Computed values

Crystal	Symmetry	Case	Theory	Remark	Result
amorphous HfO2 surface bearing 6.7 OH groups per nm²	-	reaction O-H* + Hf(NMe2)4 → O-Hf(NMe2)3* + HNMe2 (Hf(NMe2)4 = tetrakis(dimethylamido)hafnium) at a full inhibitor layer of ethanethiol (bound by EtSH + OH* → C2H5S* + H2O; 3.3 per nm²), less one molecule per cell,, cell footprint 1.19 nm², gas pressure set to 10 Pa	transition-state theory on optB88-vdW//r2SCAN+rVV10	not checked against measurements; an unconfirmed saddle; one patch of a glass that a learned potential made; with estimated vibrations	log10 k_fwd (k_fwd in s⁻¹, adsorbed reactant) at 250 °C 10.6; log10 of the reverse rate constant in s⁻¹ at 250 °C 11.8; log10 γ (γ = reaction probability per collision) at 250 °C 0.0
SiH2I2* on the Si-terminated RhSi(011) surface (MnP structure type, axes b < a < c)	-	-	rev-vdW-DF2	some starts fell apart, so it may be short-lived	ZPE change on adsorption -0.02 eV; q_Bader(ads) 0.09 e; work-function difference between the surface with and without the adsorbate, one adsorbate per 1.58 nm² -0.40 eV; maximum harmonic vibrational wavenumber of the adsorbate 2161 cm⁻¹
clean Si(111)-2×2 with adatoms	-	band of the umbrella of SiH3 bonded to Si (one mode per cell) at the reacting site after the step Si2H6(g) → Si2H5* + H* (at an adatom and the nearest rest atom (bare Si and bare Si)), 1.5 nm² cell	rev-vdW-DF2	the product may have lower forms	harmonic vibrational frequency 837 cm⁻¹
a free-standing (11-20) film of 10 cation layers cut from wurtzite (P63mc) AlN	-	with 4 H2O taken up on each face per 27 Å² cell	one-shot HSE06 on r2SCAN+rVV10 orbitals and geometries	not checked against measurements; some molecules are loosely bound and turn easily; sensitive to the arrangement of H; the k-mesh can miss a band edge	average bulk-based EA of the two surfaces 2.10 eV
cyclo-C(CHCH2)CHCHCHCH adsorbed on the Al/Co-terminated CoAl(110) surface	-	-	r2SCAN+rVV10//rev-vdW-DF2	the same calculation in rev-vdW-DF2 missed its lab check; the slab's lower magnetic state isn't used	reaction energy of formation from gaseous CH4 and gaseous H2 6.68 eV
isolated neutral V–Tc atom pair	-	most stable electronic state found, E = 0 for the dissociated atoms	scalar-relativistic LDA	not checked against measurements	energy relative to the separated atoms at R = 0.25 Å 10133.1 eV; energy relative to the separated atoms at R = 0.3 Å 6713.5 eV; energy relative to the separated atoms at R = 0.35 Å 4477.4 eV; energy relative to the separated atoms at R = 0.4 Å 3113.7 eV; energy relative to the separated atoms at R = 0.45 Å 2234.8 eV; energy relative to the separated atoms at R = 0.5 Å 1637.7 eV
amorphous InGaZnO_x (In/Ga/Zn molar ratio 1/1/4)	-	O atom (bonded to 3 In and 1 Zn; 3.75 Å from the defect) at interstitial H (charge -1; as a hydroxyl; nearest metals Ga at 2.5 Å, In at 2.5 Å, In at 2.6 Å, In at 2.7 Å and Zn at 2.8 Å)	r²SCAN	not checked against measurements; a learned potential made the glass; it may ionize in a larger cell; metals trap two of the electrons, and in HSE06 such forms are almost never as stable as charge +1; includes a lasting rearrangement of the glass; without the cell's charged background, about 0.2 eV higher per unit of positive charge; with the core hole its sign may differ	O 1s XPS binding energy shift (initial-state approximation) referenced to the mean of all O sites in the defect-free film 0.13 eV; initial-state O 1s core-level binding energy shift relative to the same atom in the defect-free structure 0.12 eV
tetragonal (P42/nmc) ZrO2 with Ga on 6.25% of the cation sites and compensating vacancies on 1.56% of the O sites	-	clamped to the polar phase's (001) plane at +1% biaxial strain, in its own lowest orientation, one quasi-random Zr30Ga2O63 cell	r2SCAN+rVV10	the tetragonal cell is distorted, and is tetragonal only on average	crystallographic density 5.896 g cm⁻³; effective polar-mode frequency 224 cm⁻¹
4H-SiC	P63mc	interstitial Mo, net spin 1 μB at charge +1 and 0 μB at charge 0	HSE06 + one-dimensional multiphonon theory	other routes probably dominate; depends on where the coupling is taken; such values missed their lab check badly, and real capture can be far faster	σn (direct multiphonon, 300 K, q = +1) 2.9e-20 cm²; σn (direct multiphonon, 150 K, q = +1) 3.2e-20 cm²; σn (direct multiphonon, 450 K, q = +1) 4.2e-20 cm²; direct multiphonon electron capture coefficient at 300 K for the defect in charge state +1 5.7e-13 cm³/s; thermal activation energy of σn near 300 K, electron capture at q = +1 0.01 eV
Ir(111) with one fcc-bound O atom per four top-layer Ir atoms (2×2 periodicity)	-	F atom (bonded to Ir of the surface) of reacted hexafluorobutadiene (split into F (on Ir) and C4F5 (on Ir and O)), 0.98 nm⁻² coverage	PBEsol ΔSCF on r2SCAN+rVV10 geometries	not checked against measurements; other products may be lower	F 1s BE shift (adsorbate-free surface's work function added, ref. C-bound F in C4F6 gas, 1.31 Å from its non-H neighbor) -6.73 eV
Ge	Fd-3m	stretched along [210], otherwise unconstrained	HSE06 on r2SCAN geometries	on a coarse k-mesh that may miss the band edges	energy gap Eg at the strain of maximum r2SCAN stress 0.00 eV
gas-phase reaction C5F10O⁻ → CF3C(O)C(CF3)2⁻ + F	-	parent molecule: perfluoro(3-methyl-2-butanone)	ωB97M-V//ωB97X-D3(BJ)	not checked against measurements	fragmentation energy at 0 K 1.87 eV